DFT results

| Formula | Space group | System | Theory | Vacuum work function [eV] |
|---|---|---|---|---|
| ordered NbAs₀.₅P₀.₅ (010) | Imm2 | 5.1 Å slab | PBE | 4.4 |
| NbPS (001) | Immm | 11.9 Å slab | PBEsol | 5.1 |